DFT results

formula  symmetry  system  theory  remark  E_surf [J/m2]  experiment
gallium(III) arsenide  -  (1 1 0) face, 4.0 Å slab  revPBE  doubtful: it includes the strain energy of another functional's geometry  0.34  surface energy 0.76 J/m² (single crystal, (110) face, double cantilever beam)
ordered Ga0.6Al0.4As  Cm  (0 1 0) face, 8.1 Å slab  PBE+D3  doubtful: it includes the strain energy of another functional's geometry  0.84  -